Computed values

HSE06 hybrid DFT predicts that Cl on C's site next to interstitial N in 4H-SiC (space group P63mc) has a (0/1-) defect level above the top of the valence band of 2.97 eV and a (0/1-) defect level below the bottom of the conduction band of 0.17 eV.
r2SCAN+rVV10 with HSE06 band edges gives a native Se interstitial in trigonal In2Mg2Se5 (space group No. 164) an unpaired electron count at charge +2 of 0.00, an unpaired electron count at charge +1 of 1 and an unpaired electron count at charge 0 of 0.00.